Simulation summary

Calculations on CsRbIn2I4 (space group C2) with BLYP (remark: doubtful: it includes the strain energy of another functional's geometry) yield a mixing enthalpy with respect to C2/c CsInI2 and C2/c RbInI2 of 6.250 meV/atom.